Compound & Symmetry & System & Functional & Workfunction [eV] \\
\hline
rhombohedral Y-Co-Ru compound Y$_2$CoRu$_3$ & R$\bar{3}$m & (0001) surface plane & r²SCAN & 2.71 \\
Li4MgGe & P6/mmm & (10-12) surface & r²SCAN & 2.98 \\
tetragonal Mg-Rh-Au compound Mg$_4$Rh$_3$Au & I4/mmm & (100) surface plane & r²SCAN & 4.23 \\
orthorhombic Sr-Au-In compound Sr$_2$AuIn$_5$ & Cmcm & (021) surface plane & r²SCAN & 3.10 \\